According to LAK + Boltzmann transport with a constant relaxation time, Ba5Al5Pb (P-6m2) (structure optimized with r2SCAN) (remark: the same calculation in r2SCAN missed its lab check on Hall coefficients for a constant mean free path) has an ordinary weak-field Hall coefficient at 295 K (negative if electron-like) (field along a) of 9.85 ×10⁻¹⁰ m³/C, an ordinary weak-field Hall coefficient at 295 K (negative if electron-like) (field along c) of -13.4 ×10⁻¹⁰ m³/C and an ordinary weak-field Hall coefficient at 295 K (negative if electron-like) (averaged over directions) of 2.10 ×10⁻¹⁰ m³/C.